When a platinum substitutional on rhodium in Rh2CuSe4 (space group I41/amd) (1 of 8 replaced) is calculated with PBEsol, the energy of substitution is 0.14 eV.